DFT results

| Compound | Space group | Method | Result |
|---|---|---|---|
| monoclinic CsRb$_{3}$K$_{2}$I$_{6}$ | C2/m | r2SCAN+rVV10 | number of electrons in occupied 5p states per I atom 5.7; centroid of the occupied I 5p PDOS (E$_{VBM}$ = 0) -0.47 eV |
| monoclinic LaNiIn | C2/m | r2SCAN | number of electrons in occupied 5d states per La atom 2.3; barycentre of the filled part of the La 5d band referenced to the Fermi energy -2.34 eV; number of electrons in occupied 4f states per La atom 0.2; barycentre of the filled part of the La 4f band referenced to the Fermi energy -1.66 eV; number of electrons in occupied 3d states per Ni atom 8.9; barycentre of the filled part of the Ni 3d band referenced to the Fermi energy -2.03 eV |
| LaInS3 | P21/m | r2SCAN | number of electrons in occupied 3p states per S atom 4.7; centroid of the occupied S 3p PDOS (E$_{VBM}$ = 0) -1.99 eV |
| monoclinic Sr$_{3}$Ir$_{2}$Ga$_{4}$ | C2/m | r2SCAN | number of electrons in occupied 5d states per Ir atom 8.3; barycentre of the filled part of the Ir 5d band referenced to the Fermi energy -2.31 eV; number of electrons in occupied 4s states per Ga atom 1.4; barycentre of the filled part of the Ga 4s band referenced to the Fermi energy -6.23 eV; number of electrons in occupied 4p states per Ga atom 2.4; barycentre of the filled part of the Ga 4p band referenced to the Fermi energy -2.18 eV |
| monoclinic C$_{22}$H$_{8}$I$_{2}$O$_{2}$ | P2$_{1}$/c | r2SCAN+rVV10 | number of electrons in occupied 2p states per C atom 2.7; centroid of the occupied C 2p PDOS (E$_{VBM}$ = 0) -5.35 eV; number of electrons in occupied 1s states per H atom 0.7; centroid of the occupied H 1s PDOS (E$_{VBM}$ = 0) -6.22 eV; number of electrons in occupied 2p states per O atom 4.6; centroid of the occupied O 2p PDOS (E$_{VBM}$ = 0) -3.70 eV |
| triclinic C$_{8}$H$_{16}$F$_{4}$O$_{2}$Te | P$\bar{1}$ | r2SCAN+rVV10 | number of electrons in occupied 5s states per Te atom 1.6; centroid of the occupied Te 5s PDOS (E$_{VBM}$ = 0) -8.44 eV; number of electrons in occupied 5p states per Te atom 1.5; centroid of the occupied Te 5p PDOS (E$_{VBM}$ = 0) -5.46 eV; number of electrons in occupied 2p states per F atom 5.6; centroid of the occupied F 2p PDOS (E$_{VBM}$ = 0) -3.95 eV |
| orthorhombic ZrTi$_{2}$NiIr$_{2}$Al$_{3}$ | Amm2 | r2SCAN | number of electrons in occupied 5d states per Ir atom 8.0; barycentre of the filled part of the Ir 5d band referenced to the Fermi energy -3.40 eV; number of electrons in occupied 3p states per Al atom 2.4; barycentre of the filled part of the Al 3p band referenced to the Fermi energy -3.27 eV |
| Na2CeCdSe4 | P2/m | r2SCAN+rVV10 | number of electrons in occupied 5d states per Ce atom 2.1; number of electrons in occupied 4f states per Ce atom 1.0; centroid of the occupied Ce 4f PDOS (E$_{VBM}$ = 0) -0.86 eV; number of electrons in occupied 4d states per Cd atom 10; centroid of the occupied Cd 4d PDOS (E$_{VBM}$ = 0) -7.73 eV; number of electrons in occupied 4p states per Se atom 4.8 |
| monoclinic Sr$_{3}$Al$_{2}$Sb$_{4}$ | C2/m | r2SCAN+rVV10 | number of electrons in occupied 3p states per Al atom 1.9; number of electrons in occupied 5s states per Sb atom 1.6; barycentre of the filled part of the Sb 5s band referenced to the Fermi energy -9.20 eV; number of electrons in occupied 5p states per Sb atom 4.3; barycentre of the filled part of the Sb 5p band referenced to the Fermi energy -2.32 eV |
| monoclinic CuAu$_{5}$Ga$_{4}$ | C2/m | r2SCAN | number of electrons in occupied 4p states per Ga atom 2.2; barycentre of the filled part of the Ga 4p band referenced to the Fermi energy -3.93 eV |
| C10H8Br2HgN2S2 | C2/c | r2SCAN+rVV10 | number of electrons in occupied 2p states per N atom 3.6; centroid of the occupied N 2p PDOS (E$_{VBM}$ = 0) -4.04 eV; number of electrons in occupied 1s states per H atom 0.7; centroid of the occupied H 1s PDOS (E$_{VBM}$ = 0) -5.78 eV; number of electrons in occupied 5d states per Hg atom 9.9; centroid of the occupied Hg 5d PDOS (E$_{VBM}$ = 0) -5.22 eV |
| Mg7Zn2Ga2 | C2/m | r2SCAN | number of electrons in occupied 3d states per Zn atom 10; barycentre of the filled part of the Zn 3d band referenced to the Fermi energy -7.71 eV; number of electrons in occupied 4s states per Ga atom 1.7; barycentre of the filled part of the Ga 4s band referenced to the Fermi energy -6.24 eV; number of electrons in occupied 4p states per Ga atom 3.4; barycentre of the filled part of the Ga 4p band referenced to the Fermi energy -2.90 eV |
| ZnGaON | Pmc21 | r2SCAN | number of electrons in occupied 3d states per Zn atom 10; centroid of the occupied Zn 3d PDOS (E$_{VBM}$ = 0) -5.55 eV; number of electrons in occupied 4s states per Ga atom 0.7; centroid of the occupied Ga 4s PDOS (E$_{VBM}$ = 0) -7.54 eV; number of electrons in occupied 4p states per Ga atom 0.9; centroid of the occupied Ga 4p PDOS (E$_{VBM}$ = 0) -4.50 eV |
| monoclinic K$_{2}$HgPt(CN)$_{6}$·2H$_{2}$O | P2$_{1}$/c | r2SCAN+rVV10 | number of electrons in occupied 1s states per H atom 0.4; centroid of the occupied H 1s PDOS (E$_{VBM}$ = 0) -6.21 eV |
| monoclinic TlSbCl$_{4}$ | P2$_{1}$/c | r2SCAN+rVV10 | number of electrons in occupied 3p states per Cl atom 5.4; centroid of the occupied Cl 3p PDOS (E$_{VBM}$ = 0) -2.04 eV |
| orthorhombic Ta$_{2}$PtS$_{5}$ | Cmcm | r2SCAN+rVV10 | number of electrons in occupied 5d states per Pt atom 8.6; barycentre of the filled part of the Pt 5d band referenced to the Fermi energy -4.26 eV; number of electrons in occupied 5d states per Ta atom 3.7; number of electrons in occupied 3p states per S atom 4.4; barycentre of the filled part of the S 3p band referenced to the Fermi energy -3.93 eV |
| Cs3Y3PuS8 | R-3m | r2SCAN+rVV10 | number of electrons in occupied 3p states per S atom 4.8; centroid of the occupied S 3p PDOS (E$_{VBM}$ = 0) -1.70 eV |
| rhombohedral SrAl$_{3}$Ge$_{3}$ | R$\bar{3}$ | r2SCAN | number of electrons in occupied 3p states per Al atom 1.9; barycentre of the filled part of the Al 3p band referenced to the Fermi energy -4.06 eV; number of electrons in occupied 4s states per Ge atom 1.4; barycentre of the filled part of the Ge 4s band referenced to the Fermi energy -7.89 eV; number of electrons in occupied 4p states per Ge atom 3.2; barycentre of the filled part of the Ge 4p band referenced to the Fermi energy -2.15 eV |
| Cu6SnSi | Pmm2 | r2SCAN | number of electrons in occupied 3p states per Si atom 3.5; barycentre of the filled part of the Si 3p band referenced to the Fermi energy -4.32 eV |
| orthorhombic Ba$_{5}$Mg$_{2}$Sb$_{5}$F | Cmcm | r2SCAN+rVV10 | number of electrons in occupied 5p states per Ba atom 6.0; centroid of the occupied Ba 5p PDOS (E$_{VBM}$ = 0) -13.53 eV; number of electrons in occupied 5s states per Sb atom 1.8; centroid of the occupied Sb 5s PDOS (E$_{VBM}$ = 0) -8.46 eV; number of electrons in occupied 5p states per Sb atom 4.6; centroid of the occupied Sb 5p PDOS (E$_{VBM}$ = 0) -1.58 eV |
| monoclinic BiIn$_{2}$GaSe$_{6}$ | C2/c | r2SCAN+rVV10 | number of electrons in occupied 6s states per Bi atom 2.0; centroid of the occupied Bi 6s PDOS (E$_{VBM}$ = 0) -9.98 eV; number of electrons in occupied 6p states per Bi atom 2.2; number of electrons in occupied 5s states per In atom 1.0; centroid of the occupied In 5s PDOS (E$_{VBM}$ = 0) -5.91 eV; number of electrons in occupied 5p states per In atom 1.6 |
| orthorhombic CaLa$_{2}$Ni | Cmcm | r2SCAN | number of electrons in occupied 5d states per La atom 2.6; barycentre of the filled part of the La 5d band referenced to the Fermi energy -1.38 eV; number of electrons in occupied 4f states per La atom 0.1; barycentre of the filled part of the La 4f band referenced to the Fermi energy -1.31 eV; number of electrons in occupied 3d states per Ni atom 8.8; barycentre of the filled part of the Ni 3d band referenced to the Fermi energy -1.91 eV |
| ThPtAs | P3m1 | r2SCAN | number of electrons in occupied 4s states per As atom 1.5; barycentre of the filled part of the As 4s band referenced to the Fermi energy -12.09 eV; number of electrons in occupied 4p states per As atom 3.6; barycentre of the filled part of the As 4p band referenced to the Fermi energy -4.24 eV |
| monoclinic KDyP$_{4}$O$_{12}$ | C2/c | r2SCAN | number of electrons in occupied 3p states per K atom 6.0; centroid of the occupied K 3p PDOS (E$_{VBM}$ = 0) -11.10 eV; number of electrons in occupied 5d states per Dy atom 1.1; centroid of the occupied Dy 5d PDOS (E$_{VBM}$ = 0) -3.70 eV; number of electrons in occupied 3p states per P atom 1.1; centroid of the occupied P 3p PDOS (E$_{VBM}$ = 0) -5.77 eV |
| tetragonal Y$_{2}$Ni$_{2}$In | P4/mbm | r2SCAN | number of electrons in occupied 4d states per Y atom 2.2; barycentre of the filled part of the Y 4d band referenced to the Fermi energy -2.16 eV; number of electrons in occupied 3d states per Ni atom 8.9; barycentre of the filled part of the Ni 3d band referenced to the Fermi energy -1.72 eV; number of electrons in occupied 5s states per In atom 1.2; barycentre of the filled part of the In 5s band referenced to the Fermi energy -5.94 eV |
| Rh2Cd5 | Pbam | r2SCAN | number of electrons in occupied 4d states per Rh atom 8.9; barycentre of the filled part of the Rh 4d band referenced to the Fermi energy -1.98 eV; number of electrons in occupied 4d states per Cd atom 10; barycentre of the filled part of the Cd 4d band referenced to the Fermi energy -9.15 eV |
| Sc3CoGa3Sn2 | P-62m | r2SCAN | number of electrons in occupied 4p states per Ga atom 2.4; barycentre of the filled part of the Ga 4p band referenced to the Fermi energy -3.90 eV; number of electrons in occupied 5s states per Sn atom 1.3; barycentre of the filled part of the Sn 5s band referenced to the Fermi energy -8.21 eV; number of electrons in occupied 5p states per Sn atom 3.1; barycentre of the filled part of the Sn 5p band referenced to the Fermi energy -3.14 eV |
| tetragonal AgSn$_{3}$Te$_{4}$ | I4/mmm | r2SCAN+rVV10 | number of electrons in occupied 4d states per Ag atom 9.9; barycentre of the filled part of the Ag 4d band referenced to the Fermi energy -3.97 eV; number of electrons in occupied 5s states per Sn atom 1.8; barycentre of the filled part of the Sn 5s band referenced to the Fermi energy -6.38 eV; number of electrons in occupied 5p states per Sn atom 2.1; number of electrons in occupied 5s states per Te atom 1.8 |
| monoclinic C$_{6}$H$_{4}$CdN$_{6}$O$_{8}$Pb$_{2}$ | C2/c | r2SCAN+rVV10 | number of electrons in occupied 1s states per H atom 0.4; centroid of the occupied H 1s PDOS (E$_{VBM}$ = 0) -7.24 eV |
| hexagonal Ba$_{3}$SmRu$_{2}$O$_{9}$ | P6$_{3}$/mmc | r2SCAN | number of electrons in occupied 2p states per O atom 5.0; centroid of the occupied O 2p PDOS (E$_{VBM}$ = 0) -3.30 eV |
| cubic ScRhAgIn | F$\bar{4}$3m | r2SCAN | number of electrons in occupied 5s states per In atom 1.2; barycentre of the filled part of the In 5s band referenced to the Fermi energy -6.46 eV; number of electrons in occupied 5p states per In atom 2.6; barycentre of the filled part of the In 5p band referenced to the Fermi energy -2.99 eV |
| orthorhombic BaAu$_{2}$Ga | Pnma | r2SCAN | number of electrons in occupied 5p states per Ba atom 6.0; barycentre of the filled part of the Ba 5p band referenced to the Fermi energy -13.95 eV; number of electrons in occupied 5d states per Au atom 9.7; barycentre of the filled part of the Au 5d band referenced to the Fermi energy -4.73 eV; number of electrons in occupied 4s states per Ga atom 1.5; barycentre of the filled part of the Ga 4s band referenced to the Fermi energy -6.33 eV |